Simulation summary

According to rev-vdW-DF2, ScBr2I in C2/m (-2.4% biaxial strain in the (001) plane) has an electron effective mass m* of 1.09 m₀.